r2SCAN gives an In atom (bonded to 5 O at 2.06 to 2.25 Å) in InGaZnO4 quenched into the amorphous state at 270 K ps⁻¹ (undefected host, quenched structure no. 5) (remark: such values missed their lab check, which had only other elements; a learned potential made the glass) a ¹¹⁵In NMR quadrupolar coupling parameter C_Q of 189 MHz and an EFG tensor asymmetry of 0.73.

r2SCAN gives an In atom (bonded to 5 O; 3.80 Å from the defect) at an O vacancy holding one H (charge -1; as H on metal; the missing O was bonded to 2 In and 1 Ga; nearest metals In at 1.9 Å, Ga at 2.1 Å, In at 2.3 Å, Zn at 2.7 Å and Zn at 3.2 Å) in amorphous multicomponent oxide with In, Ga and Zn cations in a mole ratio of 2:1:1 (remark: such values missed their lab check, which had only other elements; a learned potential made the glass; it may ionize in a larger cell; metals trap two of the electrons, and in HSE06 such forms are almost never as stable as charge +1) a ¹¹⁵In NMR quadrupolar coupling parameter C_Q of -301 MHz and an EFG tensor asymmetry of 0.85.

r²SCAN with semicore states gives an In atom (bonded to 6 O at 2.14 to 2.45 Å) in amorphous multicomponent oxide with In, Ga and Zn cations in a mole ratio of 3:1:2 (undefected host, quenched structure no. 2) (remark: such values missed their lab check, which had only other elements; a learned potential made the glass) a ¹¹⁵In NMR quadrupolar coupling parameter C_Q of 236 MHz.

LAK on r²SCAN geometries predicts that an In atom (bonded to 6 O at 2.07 to 2.30 Å) in amorphous In2O3 (defect-free, quenched sample 3) (remark: such values missed their lab check, which had only other elements; a learned potential made the glass) has a ¹¹⁵In NMR quadrupolar coupling parameter C_Q of -130 MHz.